DFT results

According to DFT (LDA), a parallel bilayer of GaSe-type GaTe midway between AbbA BccB and AbbA CaaC stacking (sites lettered from the bottom, anions in capitals) (remark: not checked against measurements) has a stacking energy relative to AbbA BccB of 22.21 meV per unit cell and an interlayer separation measured between the facing planes of atoms of 3.460 angstrom.
According to DFT (LDA), parallel bilayer GaS at the midpoint of the sliding path from AbbA BccB to AbbA CaaC (at +2% biaxial strain, sites lettered from the bottom, anions in capitals) (remark: not checked against measurements) has a stacking energy relative to AbbA BccB of 15.43 meV per unit cell and an interlayer separation measured between the facing planes of atoms of 3.123 angstrom.